Simulation summary

Crystal, Space group, Method, Remark, Volume [Å³ per atom]
monoclinic BaAs3 (barium arsenide), "C2/m, #12", GGA-PBEsol, -, 27
orthorhombic intermetallic NiAgCuAl, "Pmmm, #47", r²SCAN, -, 13
tetragonal InAl4PSb4, "I-4, #82", GGA-PBEsol, -, 28
face-centered cubic Ar, -, LDA, "doubtful: the pseudopotential, basis or grid may have caused an error", 29